According to DFT (LDA), (Al, H) co-doped rutile TiO2 (1 Ti-site Al and 1 interstitial H in 8 f.u.) (most stable ordering in the search, (110) layer under -2% equibiaxial strain, P1 phase, a ≤ b along the ideal rutile axes) (remark: not checked against measurements; undoped rutile TiO2 comes out much too soft; includes local shifts around the defects) has a mean polar displacement of Ti along a of 0.039 Å, a mean polar displacement of Ti along b of 0.029 Å and a mean polar displacement of Ti along c of 0.041 Å.
According to DFT (LDA), anatase TiO2 with 1 Bi for Ti and 1 F for O in 8 formula units (lowest arrangement found, stress-free, space group Cm, the ideal anatase cell's axes a ≤ b) (remark: not checked against measurements; functionals give different space groups; includes local shifts around the defects) has a mean polar displacement of Ti along a of 0.023 Å, a mean polar displacement of Ti along b of 0.000 Å and a mean polar displacement of Ti along c of 0.067 Å.
At the r2SCAN+rVV10 level, Ga-doped rutile TiO2 with 2 Ga replacing Ti and 1 O vacancy per 24 formula units (lowest arrangement found, stress-free, space group Amm2, the ideal rutile cell's axes a ≤ b) (remark: not checked against measurements; undoped rutile TiO2 comes out much too soft; includes local shifts around the defects) shows a mean polar displacement of Ti along a of 0.014 Å, a mean polar displacement of Ti along b of 0.014 Å, a mean polar displacement of Ti along c of 0.000 Å and an ionic polarization from formal charges of 0.8 μC/cm².
According to DFT (LDA), Al-doped rutile TiO2 with 2 Al replacing Ti and 1 O vacancy per 16 formula units (most stable configuration found, (110)-oriented film at 50% of the strain needed to lattice-match RuO2, Cm symmetry, axes of the ideal rutile cell (a ≤ b)) (remark: not checked against measurements; the rutile cell can't hold a distortion that may lower it; for one orientation of the dopants; undoped rutile TiO2 comes out much too soft; includes local shifts around the defects) has a mean polar displacement of Ti along a of 0.036 Å, a mean polar displacement of Ti along b of 0.036 Å and a mean polar displacement of Ti along c of 0.053 Å.
At the DFT (LDA) level, rutile TiO2 with 1 Ga for Ti and 1 interstitial H in 8 formula units (lowest arrangement found, stress-free, space group P1, the ideal rutile cell's axes a ≤ b) (remark: not checked against measurements; undoped rutile TiO2 comes out much too soft; includes local shifts around the defects) shows a mean polar displacement of Ti along a of 0.032 Å, a mean polar displacement of Ti along b of 0.015 Å, a mean polar displacement of Ti along c of 0.049 Å and an ionic polarization from formal charges of 9.7 μC/cm².
At the DFT (LDA) level, perovskite SrTiO3 with 1 Sc substituting for Ti and 1 H interstitial per 4 formula units (lowest-energy config. found, stress = 0, SG P1, pseudocubic a ≤ b ≤ c) (remark: not checked against measurements; omits the quantum motion that keeps real SrTiO3 non-polar; includes local shifts around the defects) shows a mean polar displacement of Ti along a of 0.001 Å, a mean polar displacement of Ti along b of 0.037 Å and a mean polar displacement of Ti along c of 0.086 Å.
According to r2SCAN+rVV10, Ca-doped SrTiO3 perovskite (4 Ca replacing Sr per 8 f.u.) (one quasi-random cell, (001) film at -3% biaxial strain, space group P42mc, pseudocubic axes a ≤ b) (remark: not checked against measurements; the perovskite cell's tilts and polarity may come from its cation order; for one orientation of the dopants; omits the quantum motion that keeps real SrTiO3 non-polar; includes local shifts around the defects) has a mean polar displacement of Ti along a of 0.000 Å, a mean polar displacement of Ti along b of 0.000 Å and a mean polar displacement of Ti along c of 0.265 Å.
According to DFT (LDA), Hf-doped CaTiO3 perovskite (5 Hf replacing Ti per 8 f.u.) (P1, one SQS, σij = 0, pseudocubic frame with a ≤ b ≤ c) (remark: not checked against measurements; includes local shifts around the defects) has a mean polar displacement of Ti along a of 0.066 Å, a mean polar displacement of Ti along b of 0.000 Å and a mean polar displacement of Ti along c of 0.065 Å.
According to r2SCAN+rVV10, rutile TiO2 with 1 Al for Ti and 1 F for O in 8 formula units (lowest arrangement found, (110) film at 0% biaxial strain, space group Cm, the ideal rutile cell's axes a ≤ b) (remark: not checked against measurements; undoped rutile TiO2 comes out much too soft; includes local shifts around the defects) has a mean polar displacement of Ti along a of 0.013 Å, a mean polar displacement of Ti along b of 0.013 Å and a mean polar displacement of Ti along c of 0.052 Å.
At the r2SCAN+rVV10 level, (Sc + Ta)-doped rutile TiO2 (8-f.u. cell, Ti sites substituted with 1 Sc and 1 Ta) (most stable ordering identified (Cm), optimized at zero stress, undistorted rutile axes labeled so that a ≤ b) (remark: not checked against measurements; functionals give different space groups; undoped rutile TiO2 comes out much too soft; includes local shifts around the defects) shows a mean polar displacement of Ti along a of 0.018 Å, a mean polar displacement of Ti along b of 0.018 Å and a mean polar displacement of Ti along c of 0.012 Å.
According to DFT (PBEsol), (Al, H) co-doped rutile TiO2 (1 Ti-site Al and 1 interstitial H in 8 f.u.) ((110) film commensurately strained to a SnO2 substrate, minimum-energy configuration among those examined, P1, ideal rutile axes ordered a ≤ b) (remark: not checked against measurements; undoped rutile TiO2 comes out much too soft; includes local shifts around the defects) has a mean polar displacement of Ti along a of 0.061 Å, a mean polar displacement of Ti along b of 0.048 Å and a mean polar displacement of Ti along c of 0.100 Å.
At the DFT (PBEsol) level, (In + P)-doped rutile TiO2 (8-f.u. cell, Ti sites substituted with 1 In and 1 P) (most stable ordering identified (Cm), optimized at zero stress, undistorted rutile axes labeled so that a ≤ b) (remark: not checked against measurements; undoped rutile TiO2 comes out much too soft; includes local shifts around the defects) shows a mean polar displacement of Ti along a of 0.041 Å, a mean polar displacement of Ti along b of 0.041 Å and a mean polar displacement of Ti along c of 0.036 Å.